Compound & Space group & Case & Theory & Remark & Result \\
\hline
CsSbF$_{6}$ & R$\bar{3}$, No. 148 & germanium atom occupying an antimony lattice site (Ge$_{\mathrm{Sb}}$) & r2SCAN with HSE06 band edges & further charges may be stable & zero phonon line (electron capture at charge 0) 3.54 eV; relaxation energy (electron capture at charge 0) 2.51 eV; mean phonon energy (electron capture at charge 0) 55 meV; lower bound on the Huang Rhys factor (electron capture at charge 0) 45.5; classical barrier to nonradiative capture (electron capture at charge 0) 0.11 eV; emission peak if radiative (electron capture at charge 0) 1.03 eV \\
zincblende Ge$_{0.5}$Si$_{0.5}$ & - & tungsten atom occupying a germanium lattice site (W$_{\mathrm{Ge}}$) & r2SCAN with HSE06 band edges & further charges may be stable & unpaired electrons (charge 0) 2; unpaired electrons (charge -1) 1; unpaired electrons (charge -2) 0.00 \\
ZnNi$_{3}$La$_{3}$ & Cmcm, No. 63 & dilute solid solution of gallium & r2SCAN & it replaces Zn; with a chemical potential of -0.55 eV for the replaced atom & heat of solution from its element -1.20 eV \\
Ba2HfTiO6 & P4mm & Ti vacancy, in the growth that favours it most & r2SCAN with HSE06 band edges & further charges may be stable & formation energy with Fermi level in mid gap 2.66 eV \\
(211) alpha-MnF$_{4}$ surface & - & F-terminated, with F and 3 F beneath & r2SCAN+U & - & moment within spheres of topmost atoms (Mn) 2.34 μB \\
(100) A-site-ordered perovskite Fe$_{4}$Cu$_{3}$GdO$_{12}$ surface & - & terminated by a half-occupied layer of O, with a half-occupied layer of Fe, a half-occupied layer of O and 2 O beneath, from the bulk band edges & HSE06 & - & ionization energy 6.99 eV \\
Ga$_{0.891}$Al$_{0.109}$As & F$\bar{4}$3m, No. 216 & random solid solution & r2SCAN & - & mean nearest neighbour distances (Ga–As) 2.45 Å; mean nearest neighbour distances (Al–As) 2.45 Å \\
(001) AuAg$_{3}$F$_{12}$ surface & P$\bar{1}$, No. 2 & F-terminated, with F and F beneath & r2SCAN & - & work function 8.59 eV \\
Cu5Sn2Te7 & C2 & (001) surface, ending in half a plane of Cu over Te & r2SCAN+rVV10 & - & work function 5.05 eV \\
BiAsSe3 & R3m & (0001) surface, ending in Se over As and, on the other side, ending in Se over Bi & r2SCAN+rVV10 & - & mean surface energy 0.17 J/m²; cleavage energy 20.6 meV/Å²; mean tensile surface stress averaged over directions 0.2 N/m \\
zircon (ZrSiO$_{4}$) & - & lanthanum-fluorine pair (La$_{\mathrm{Zr}}$–F$_{\mathrm{O}}$) & r2SCAN & - & metastable transition level above valence band (0/-1) 5.29 eV \\
wurtzite GaN & - & vacancy-mediated oxygen diffusion on the nitrogen sublattice, q = +2 & RPA+ on HSE06's orbitals & The guest and the vacancy have formal charges of one sign, so they may repel, and be kept together only by the definition; this method missed its lab check & migration barrier (within the (0 0 1) plane) 4.15 eV \\